With a mean-field microkinetic model on r2SCAN+rVV10//rev-vdW-DF2 (worse than guessing on published processes), we obtain for thermal ALD of Ir on Ir(111) from Ir(EtCp)(CO)2, then chd (doses: 10 Pa for 2 s then 100 Pa for 10 s, with 5 s purges, chd: 1,3-cyclohexadiene) (remark: this model missed its lab check; the precursor already loosens a ligand as it lands; the model has no sink for the precursor's carbon, so any that stays limits growth; self-limited growth, with solid C favoured; may be a numerical spike) a net number of Ir atoms deposited per unit area per cycle at 400 °C of 0.25 atoms/nm².